{"compound": "AuCuNi3Sn2", "space_group": "No. 8", "system": "(010) face, 9.8 Å film", "method": "HSE06", "theoretical bandgap [eV]": 0.00}
{"compound": "RhCo2Ag", "space_group": "No. 156", "system": "Zn dopant on a Co site (Zn_Co) (next to 9 Co and 3 Rh), 1 in 18", "method": "PBEsol", "ΔE_sub [eV]": -0.07}
{"compound": "CsCrSe2", "space_group": "No. 166", "system": "(11-20) face, 7.7 Å film", "method": "r2SCAN", "largest on-site spin moment [μB]": 3.229}
{"compound": "LaYNi2Ge4", "space_group": "No. 38", "system": "(110) face, 4.4 Å film", "method": "r2SCAN", "mean NN distance [Å]": 2.472, "extent of the slab's atomic coordinates along the surface normal [Å]": 3.148, "min. internuclear distance [Å]": 2.278}
{"compound": "ZrP2O6F2", "space_group": "P-3m1", "system": "sheet, 2 layers", "method": "LDA", "VBM depth below vacuum [eV]": 8.23}
{"compound": "AcTlSe2", "space_group": "No. 166", "system": "(11-20) face, 6.8 Å film", "method": "sX-LDA", "electron affinity (EA) [eV]": 3.19}
{"compound": "WGeAs", "space_group": "No. 12", "system": "(110) face, 12.1 Å film", "method": "HISS+SOC", "theoretical bandgap [eV]": 0.00}
{"compound": "CaMgGe4O10", "space_group": "Pmc21", "method": "r2SCAN", "atomic volume [A^3/atom]": 10.5}